Task: estimate the SevenNet-l3i5 (machine-learned potential) result for Fe₅PtPd₃Ni (P4mm, #99).
Answer: Hill-averaged shear modulus GH 48.86 GPa, VRH Young's modulus 130.4 GPa, elastic stiffness c11 184.4 GPa, elastic stiffness c12 62.27 GPa, elastic stiffness c13 129.4 GPa and elastic stiffness c33 251.0 GPa